Computed values

fourfold-coordinated vacancy in polar HfO₂ at Δμ(O) = −2 eV by hybrid DFT (HSE06) -> thermal trap depth (1st electron) 2.59 eV, E_relax for the first trapped electron 1.36 eV, optical depth of the first trapped electron 3.95 eV, BE 0.000 eV